Within MS-PBEl, Nb6CuAsP (P-6) (remark: doubtful: the cell and its end members may not have kept one structure) is found to have a mixing energy relative to Nb6CuP2 and Nb6CuAs2 in the P-62m structure of -23.70 meV per atom.